1. NiPtCo4 [P6/mmm], neutral vacant platinum site (VPt), periodic cell with 36 atoms: DFT (r2SCAN) electronic density of states near the Fermi level (within about 0.4 eV) 0.779 states/eV per atom, spin polarization near the Fermi level -67.66 %, largest on-site spin moment 2.114 Bohr magnetons
2. Ga3Al2P2Sb3 [Cm], (010) surface, 8.3 Å film: OFR2 (remark: doubtful: it includes the strain energy of another functional's geometry) E_surf 0.67 J m⁻²
3. NiSrH6 [R-3m], (11-20) slab, thickness t = 7.0 Å: HSEsol+SOC ionization potential 6.01 eV
4. Zr8C4O3 [C2/m]: DFT (r2SCAN) electronic density of states near the Fermi level (within about 0.4 eV) 0.332 states/eV per atom
5. NaCl-type scandium monoselenide, tellurium-on-selenium substitution (TeSe), 1/16 substitution: optB88-vdW electronic density of states near the Fermi level (within about 0.4 eV) 0.669 states/eV per atom
6. Cs3RbK2Bi2 [P3m1], neutral K vacancy (9-fold site), 32-atom cell: DFT (PBEsol) mean outward NN displacement Δr around the defect -0.180 Å, maximum host-atom displacement 0.353 Å
7. CoZr2Si2 [C2/m], (010) slab, thickness t = 3.8 Å: HSE12s vacuum work function 4.20 eV
8. Ti3TaC4 [Pm-3m], neutral vacant carbon site (VC) (next to 6 Ti), pure-element reservoirs, 32-atom supercell: DFT (r2SCAN) (remark: doubtful) defect formation enthalpy ΔHf 0.87 eV
9. AlMo2WN4 [P3m1], neutral vacant molybdenum site (VMo) (site 1 of 2), pure-element reservoirs, 32-atom supercell: r2SCAN+SOC (remark: doubtful: it includes the strain energy of another functional's geometry) defect formation enthalpy ΔHf 0.95 eV
10. Nb3TaC2 [Pmn21], (100) slab, thickness t = 6.1 Å: hybrid DFT (HSE06) electronic density of states near the Fermi level (within about 0.2 eV) 0.516 states/eV per atom
11. LaSF (lanthanum sulfofluoride) [P-6m2], selenium-on-fluorine substitution (SeF), 1/18 substitution: DFT (PBEsol) total spin moment ms of the cell 1 Bohr magnetons, largest on-site spin moment 0.306 Bohr magnetons
12. SnHfS4 [P21/m], 2D slab, layer number N = 1: HSE12 calculated direct gap Eg,dir 2.822 eV